We ran PBEsol on PdNiSi$_2$O$_8$ (Imm2) and found that its calculated band gap is 0.00 eV.